Computed values

SbOBr (antimony oxybromide) (Pnma); r2SCAN+D4; highest ¹²¹Sb NQR frequency 127.2 MHz